First-principles data

formula  system  theory  remark  initial-state Zn 1s binding-energy shift (relative to its element's mean in the defect-free film) [eV]  initial-state Zn 1s binding-energy shift (relative to the same atom without the defect) [eV]
non-crystalline In–Ga–Zn oxide with [In]:[Ga]:[Zn] = 2:1:3  Zn atom (bonded to 4 O; 3.64 Å from the defect) at interstitial H (charge -1; as a hydroxyl; nearest metals Zn at 2.4 Å, Ga at 2.4 Å, In at 2.6 Å, In at 2.8 Å and Zn at 3.0 Å)  r2SCAN meta-GGA  not checked against measurements; a learned potential made the glass; metals trap two of the electrons, and in HSE06 such forms are almost never as stable as charge +1; without the cell's charged background, about 0.2 eV higher per unit of positive charge; with the core hole its sign may differ  -0.69  -0.38
non-crystalline In–Ga–Zn oxide with [In]:[Ga]:[Zn] = 5:1:6  Zn atom (bonded to 5 O; 3.95 Å from the defect) at interstitial H (charge +1; as a hydroxyl; nearest metals Zn at 2.4 Å, Ga at 2.6 Å, Zn at 2.6 Å, Zn at 2.7 Å and In at 2.8 Å)  r2SCAN meta-GGA  not checked against measurements; a learned potential made the glass; without the cell's charged background, about 0.2 eV higher per unit of positive charge; with the core hole its sign may differ  -0.11  0.20
amorphous Ga-Zn oxide (Ga:Zn = 1:5)  Zn atom (neighbours O at 1.98, 2.05 and 2.16 Å; H at 1.67 Å; nearest metal Zn at 2.85 Å; 1.67 Å from the defect) at interstitial H (charge -1; as H on metal; nearest metals Zn at 1.7 Å, Zn at 1.7 Å, Zn at 2.2 Å, Zn at 2.8 Å and Zn at 3.4 Å)  r2SCAN meta-GGA  not checked against measurements; a learned potential made the glass; usually not the lowest form at this charge; without the cell's charged background, about 0.2 eV higher per unit of positive charge; with the core hole its sign may differ  0.42  0.09
amorphous In-Zn oxide (In:Zn = 1:5)  Zn atom (bonded to 4 O; 3.46 Å from the defect) at an O vacancy (charge 0; the missing O was bonded to 2 In and 2 Zn; nearest metals In at 1.5 Å, Zn at 2.0 Å, In at 2.5 Å, Zn at 2.5 Å and Zn at 3.3 Å)  r2SCAN meta-GGA  not checked against measurements; a learned potential made the glass; includes a lasting rearrangement of the glass; with the core hole its sign may differ  -0.31  -0.06
amorphous In-Zn-O with In:Zn = 1:2  Zn atom (neighbours O at 1.99, 2.08, 2.11 and 2.20 Å; H at 1.62 Å; nearest metal Zn at 3.05 Å; 1.62 Å from the defect) at an O vacancy holding two H (charge 0; as two H on metals; the missing O was bonded to 1 In and 3 Zn; nearest metals Zn at 1.8 Å, In at 1.8 Å, Zn at 2.2 Å, Zn at 2.7 Å and In at 3.2 Å)  r2SCAN meta-GGA  not checked against measurements; a learned potential made the glass; with the core hole its sign may differ  0.26  0.10
amorphous Ga-Zn-O with Ga:Zn = 5:1  Zn atom (bonded to 4 O; 3.20 Å from the defect) at an O vacancy holding two H (charge 0; as two H on metals; the missing O was bonded to 3 Ga; nearest metals Ga at 1.7 Å, Ga at 1.9 Å, Ga at 2.1 Å, Zn at 2.9 Å and Ga at 3.0 Å)  r2SCAN meta-GGA  not checked against measurements; a learned potential made the glass; with the core hole its sign may differ  0.12  0.21
amorphous In-Zn-O with In:Zn = 1:3  Zn atom (bonded to 4 O; to 5 O without the defect; 1.95 Å from the defect) at an O vacancy (charge +2; the missing O was bonded to 4 Zn; nearest metals Zn at 1.8 Å, Zn at 1.9 Å, Zn at 2.0 Å, Zn at 2.1 Å and Zn at 3.0 Å)  r2SCAN meta-GGA  not checked against measurements; a learned potential made the glass; without the cell's charged background, about 0.2 eV higher per unit of positive charge; with the core hole its sign may differ  0.17  0.15
amorphous In-Zn-O with In:Zn = 2:1  Zn atom (bonded to 5 O; 3.07 Å from the defect) at interstitial H (charge +1; as a hydroxyl; nearest metals Zn at 2.4 Å, In at 2.5 Å, Zn at 2.5 Å, In at 2.9 Å and Zn at 3.1 Å)  r2SCAN meta-GGA  not checked against measurements; a learned potential made the glass; without the cell's charged background, about 0.2 eV higher per unit of positive charge; with the core hole its sign may differ  -0.35  0.13
amorphous In-Zn oxide (In:Zn = 1:1)  Zn atom (bonded to 4 O; 3.91 Å from the defect) at interstitial H (charge -1; as H on metal; nearest metals Zn at 1.6 Å, In at 2.0 Å, In at 2.7 Å, Zn at 2.7 Å and Zn at 2.8 Å)  r2SCAN meta-GGA  not checked against measurements; a learned potential made the glass; usually not the lowest form at this charge; includes a lasting rearrangement of the glass; without the cell's charged background, about 0.2 eV higher per unit of positive charge; with the core hole its sign may differ  0.07  0.12
amorphous In-Ga-Zn oxide (In:Ga:Zn = 1:2:1)  Zn atom (bonded to 4 O; 3.16 Å from the defect) at an O vacancy holding two H (charge +2; as one H on metal and a hydroxyl; the missing O was bonded to 2 Ga and 1 Zn; nearest metals Ga at 1.7 Å, Zn at 2.1 Å, Ga at 2.9 Å, Ga at 3.1 Å and Zn at 3.3 Å)  r2SCAN meta-GGA  not checked against measurements; a learned potential made the glass; includes a lasting rearrangement of the glass; without the cell's charged background, about 0.2 eV higher per unit of positive charge; with the core hole its sign may differ  0.00  0.34